DFT results

Compound & Space group & Case & Functional & Remark & Static k value \\
\hline
KScTe$_{2}$ & P6$_{3}$/mmc & - & DFT (r2SCAN) & - & 14.2 \\
Li7TaO6 & R3 & - & DFT (r2SCAN) & - & 12.3 \\
TiSi3C4 & P3m1 & - & GAM & - & 14.4 \\
SrMgOTe & P6$_{3}$mc & - & DFT (r2SCAN) & - & 9.6 \\
orthorhombic Ba$_{2}$In$_{2}$O$_{5}$ & - & +2% (001) biaxial strain, out-of-plane dimension fixed & DFT (r2SCAN) & doubtful & 16.6 \\
ordered MgS$_{0.2}$Se$_{0.8}$ & I4/mmm & +1.5% (001) biaxial strain, out-of-plane dimension fixed & DFT (PBEsol) & - & 22.2 \\
LaY$_{2}$Cu$_{3}$O$_{6}$ & C2/m & - & DFT (r2SCAN) & - & 11.3 \\
K$_{3}$PSe$_{3}$S & Cm & - & DFT (PBEsol) & - & 9.1 \\
CdZn3Se3Te & Pmm2 & - & DFT (PBEsol) & doubtful & 11.2 \\
Mg$_{2}$In$_{2}$O$_{5}$ & R3m & ε_[0001] = -1.5%, uniaxial & DFT (PBEsol) & - & 13.7 \\
CdZn3W4O16 & P2 & +2% biaxial strain in the (100) plane, other dimensions held & DFT (PBEsol) & - & 22.8 \\
ordered Cs$_{1.5}$Rb$_{0.5}$N$_{3}$Cl & P4 & - & DFT (PBEsol) & - & 8.0 \\
MgGa$_{2}$Se$_{4}$ & Fd$\bar{3}$m & - & DFT (PBEsol) & doubtful & 16.7 \\
MgAg$_{2}$SiS$_{4}$ & Pmn2$_{1}$ & - & DFT (r2SCAN) & - & 7.6 \\
Ca$_{3}$Zn$_{3}$BiSb$_{2}$H$_{3}$ & R3 & - & DFT (PBEsol) & - & 23.4 \\
CuCNSe & P63mc & - & DFT (r2SCAN) & - & 5.4 \\
ordered BaMgSe$_{0.5}$S$_{1.5}$ & Pmm2 & - & DFT (r2SCAN) & - & 13.1 \\
Zr$_{3}$GeO$_{8}$ & I$\bar{4}$2m & (110)-plane biaxial strain: -2% & DFT (PBEsol) & - & 24.9 \\
CsAcTe$_{2}$ & P6$_{3}$/mmc & - & DFT (PBEsol) & - & 11.9 \\
BaPbWO$_{6}$ & P312 & under 2 GPa & DFT (PBEsol) & - & 24.7 \\
SrCa$_{4}$CdS$_{6}$ & C2/m & - & DFT (PBEsol) & - & 15.6 \\
K2CdZrO4 & I-4 & - & DFT (r2SCAN) & - & 9.1 \\
NaLaS$_{2}$ & R$\bar{3}$m & - & DFT (r2SCAN) & - & 13.8 \\
Na$_{2}$MgZrSe$_{4}$ & P2/m & (010)-plane biaxial strain: +1% & DFT (PBEsol) & doubtful & 45.8 \\